First-principles data

γ-lithium iron dioxide | a search for hops corrected in HSE06 (with a learned potential, which alone relaxed some or all structures) | Li vacancy migration barrier along the lowest-energy path (HSE06): 0.83 eV
LiFeVO4 [Pnma], ion: Li, by: vacancy, directions: 1 | a search for hops corrected in HSE06 (with a learned potential, which alone relaxed some or all structures) | Li vacancy migration barrier along the lowest-energy path (HSE06): 0.12 eV